{"formula": "monoclinic HfO2", "sg": "P21/c", "case": "La on Hf's site next to Ta on Hf's site, charge 0", "xc": "DFT-r2SCAN", "remark": "such values missed their lab check, which had only other elements", "initial-state Hf 4f binding-energy shift from the perfect crystal (one atom 4.5 Å from the defect's centre) [eV]": 0.08, "initial-state Hf 4f binding-energy shift from the perfect crystal (one atom 4.7 Å from the defect's centre) [eV]": -0.12}
{"formula": "hafnon (hafnium orthosilicate)", "case": "V_Hf–F_O, charge state -1", "xc": "DFT-r2SCAN", "remark": "such values missed their lab check, which had only other elements; the frozen core may make Hf's shifts 10 to 20% too large", "initial-state Hf 4f binding-energy shift from the perfect crystal (one atom 2.9 Å from the defect's centre) [eV]": -0.39}
{"formula": "HfZrO₄ (HZO)", "sg": "Pc, No. 7", "case": "Oᵢ–Ta_Hf, ferroelectric orthorhombic phase with alternating (001) planes of Hf and Zr, q = -1", "xc": "DFT-r2SCAN", "remark": "such values missed their lab check, which had only other elements; the frozen core may make Hf's shifts 10 to 20% too large", "initial-state Hf 4f binding-energy shift from the perfect crystal (one atom 3.8 Å from the defect's centre) [eV]": -0.26, "initial-state Hf 4f binding-energy shift from the perfect crystal (one atom 5.1 Å from the defect's centre) [eV]": -0.02}